Calculations on diffusion of the interstitial B in bulk tetragonal WSi2 with RPBE (remark: the same calculation in r2SCAN missed its lab check) yield a migration energy of 1.38 eV.